{"compound": "(001)-oriented Ni2Ca3Ge2Se3 surface", "space_group": "No. 139", "method": "r2SCAN", "remark": "on the Ge side of (001), O next to Ge, H to Ni", "E_ads(dissociated H2O, adjacent fragments, r2SCAN) [eV]": -0.07}
{"compound": "(01-12)-oriented Ti2Se3S surface", "space_group": "No. 166", "method": "r2SCAN", "remark": "on the TiSeS side of (01−12), O next to Ti, H to S", "E_ads(dissociated H2O, adjacent fragments, r2SCAN) [eV]": -0.64}
{"compound": "Fe2Co3NiGaSi", "space_group": "Pmn21", "system": "(010) surface", "method": "r2SCAN", "remark": "on (010), O next to Co and Fe, H to Co, Fe and Ni", "E_ads(dissociated H2O, adjacent fragments, r2SCAN) [eV]": -0.77}
{"compound": "(0001)-oriented Bi2LaCa2OSe5 surface", "space_group": "No. 156", "method": "r2SCAN", "remark": "on the O side of (0001), O next to La, H to O", "E_ads(dissociated H2O, adjacent fragments, r2SCAN) [eV]": -1.14}
{"compound": "(100)-oriented Ru2Ca2SrO7 surface", "space_group": "No. 36", "method": "r2SCAN", "remark": "on (100), O next to Ca, H to O", "E_ads(dissociated H2O, adjacent fragments, r2SCAN) [eV]": -1.30}
{"compound": "(110)-oriented Cd4Pt surface", "space_group": "No. 229", "method": "r2SCAN", "remark": "on (110), O next to Cd, H to Pt", "E_ads(dissociated H2O, adjacent fragments, r2SCAN) [eV]": -0.08}
{"compound": "(0001)-oriented Hg6Zr13N8 surface", "space_group": "No. 164", "method": "r2SCAN", "remark": "on (0001), next to Hg", "E_ads(dissociated H2O, adjacent fragments, r2SCAN) [eV]": 0.51}
{"compound": "(001)-oriented Zn2Ta9 surface", "space_group": "No. 2", "method": "r2SCAN", "remark": "on (001), next to Zn", "E_ads(dissociated H2O, adjacent fragments, r2SCAN) [eV]": -0.84}
{"compound": "(010)-oriented Ga3FeZn8O9N3 surface", "space_group": "No. 1", "method": "r2SCAN", "remark": "on the ZnFeO2 side of (010), O next to Fe, H to O", "E_ads(dissociated H2O, adjacent fragments, r2SCAN) [eV]": -0.66}
{"compound": "(110)-oriented Heusler FeCo2Si surface", "method": "r2SCAN", "remark": "on (110), next to Co and Fe", "E_ads(dissociated H2O, adjacent fragments, r2SCAN) [eV]": -1.31}
{"compound": "(001)-oriented Bi11NdSbOSe7 surface", "space_group": "No. 8", "method": "r2SCAN", "remark": "on the Se side of (001), O next to Nd, H to O", "E_ads(dissociated H2O, adjacent fragments, r2SCAN) [eV]": -0.79}
{"compound": "(0001)-oriented Au2V4C3 surface", "space_group": "No. 164", "method": "r2SCAN", "remark": "on (0001), O next to Au, H to Au and V", "E_ads(dissociated H2O, adjacent fragments, r2SCAN) [eV]": 1.55}
{"compound": "(11-20)-oriented GaCo4Ti3 surface", "space_group": "No. 166", "method": "r2SCAN", "remark": "on (11−20), next to Co and Ti", "E_ads(dissociated H2O, adjacent fragments, r2SCAN) [eV]": -2.14}
{"compound": "(001)-oriented BiNi4Ta surface", "space_group": "No. 129", "method": "r2SCAN", "remark": "on (001), O nearest to Bi, H to Ni and Ta", "E_ads(dissociated H2O, adjacent fragments, r2SCAN) [eV]": 0.81}
{"compound": "(0001)-oriented NbTi2N4 surface", "space_group": "No. 164", "method": "r2SCAN", "remark": "on (0001), O next to Ti, H to N", "E_ads(dissociated H2O, adjacent fragments, r2SCAN) [eV]": -1.29}
{"compound": "(0001)-oriented Zr17N18 surface", "space_group": "No. 166", "method": "r2SCAN", "remark": "on (0001), O next to Zr, H to N", "E_ads(dissociated H2O, adjacent fragments, r2SCAN) [eV]": -1.54}
{"compound": "(010)-oriented BiHgNb5Ta surface", "space_group": "No. 63", "method": "r2SCAN", "remark": "on (010), O next to Hg, H to Nb", "E_ads(dissociated H2O, adjacent fragments, r2SCAN) [eV]": 1.20}
{"compound": "(010)-oriented TiGeSi surface", "space_group": "No. 63", "method": "r2SCAN", "remark": "on (010), next to Ge and Ti", "E_ads(dissociated H2O, adjacent fragments, r2SCAN) [eV]": -0.09}
{"compound": "(0001)-oriented Ti4Mg3N4 surface", "space_group": "No. 164", "method": "r2SCAN", "remark": "on (0001), next to Mg", "E_ads(dissociated H2O, adjacent fragments, r2SCAN) [eV]": -2.69}
{"compound": "(0001)-oriented Hf3C2Sb2 surface", "space_group": "No. 166", "method": "r2SCAN", "remark": "on (0001), next to Sb", "E_ads(dissociated H2O, adjacent fragments, r2SCAN) [eV]": 2.03}
{"compound": "(100)-oriented NiCo9Fe5Si5 surface", "space_group": "No. 4", "method": "r2SCAN", "remark": "on (100), O next to Co and Fe, H to Co, Fe and Ni", "E_ads(dissociated H2O, adjacent fragments, r2SCAN) [eV]": -0.72}
{"compound": "Hf7Au6Al2N5", "space_group": "Cm", "system": "(001) surface", "method": "r2SCAN", "remark": "on the second side of (001), O next to Au, H to Au and Hf", "E_ads(dissociated H2O, adjacent fragments, r2SCAN) [eV]": 0.93}
{"compound": "NbVC2", "space_group": "R-3m", "system": "(10-14) surface", "method": "r2SCAN", "remark": "on (10−14), O next to Nb, H to C", "E_ads(dissociated H2O, adjacent fragments, r2SCAN) [eV]": -0.64}
{"compound": "(111)-oriented Ni2Ge surface", "space_group": "No. 129", "method": "r2SCAN", "remark": "on (111), O next to Ge and Ni, H to Ni", "E_ads(dissociated H2O, adjacent fragments, r2SCAN) [eV]": -0.05}